DFT results

LiCrHfSe4 in #10 by r²SCAN => volume 22.2 Å³/atom
BaMn2ThO6 in #123 by r²SCAN => volume 12.2 Å³/atom
Ni3B4 in #71 by r²SCAN => volume 7.8 Å³/atom
Ba3Fe2TiO9 in #186 by r²SCAN => volume 12.9 Å³/atom